DFT results

We ran DFT (r2SCAN) on K3Cs5S2Se2 (#8) and found that its Cs–neighbour distance averaged over the 4 closest atoms is 3.512 Å and its K–neighbour distance averaged over the 4 closest atoms is 3.457 Å.